First-principles data

Al7BN8 (Cm), manganese dopant on a boron site, chemically ordered alloy
functional: r2SCAN
μ_Mn in the PAW sphere at defect charge state q = 0: 3.63 μ_B
μ_Mn in the PAW sphere at defect charge state q = -1: 4.31 μ_B